DFT results

When KMn(SeO4)2 [P-1] is calculated with DFT-r2SCAN, the electron mass (at 3° from [1−10]) is 10 m_e. We ran r2SCAN+rVV10 on Zn4(C2O4)(PO4)2·2H2O [P21/c, #14] and found that its electrons per atom (filled shells, P 3p) is 1.0, its band centre from the valence band top (filled shells, P 3p) is -5.25 eV, its electrons per atom (filled shells, O 2p) is 5.0 and its band centre from the valence band top (filled shells, O 2p) is -3.45 eV. We ran r2SCAN+rVV10 on Nb2SiTe4 [P21/c] and found that its hole mass (along b) is 0.56 m_e, its hole mass (at 14° from a) is 1.1 m_e and its hole mass (at 14° from the normal to the ab plane) is 1.5 m_e. When C28H24N6 [P-1, #2] is calculated with r2SCAN with spin–orbit coupling, the valence spin splitting is 0.00 meV, the valence spin splitting coefficient α is 0.00 eV Å, the conduction spin splitting is 0.00 meV and the conduction spin splitting coefficient α is 0.00 eV Å. When Ce3NpO8 [R-3m, #166] is calculated with r2SCAN+U, the net moment is 0.2 μB/atom. When Ag2Br4F2Ir [C2/m, #12] is calculated with r2SCAN+rVV10, the computed whole band gap of the insulating spin is 1.77 eV. When CaNiGeH [P4/nmm] is calculated with DFT-r2SCAN, the states at the Fermi level per eV per atom of its element (Ca 3d) is 0.17, the states at the Fermi level per eV per atom of its element (Ni 3d) is 0.57, the states at the Fermi level per eV per atom of its element (Ge 4s) is 0.018, the states at the Fermi level per eV per atom of its element (Ge 4p) is 0.43 and the states at the Fermi level per eV per atom of its element (H 1s) is 0.011. We ran DFT-r2SCAN on Cl6NY3 [P-1, #2] and found that its nearest neighbours (Y–N) is 2.20 Å and its nearest neighbours (Y–Cl) is 2.63 Å.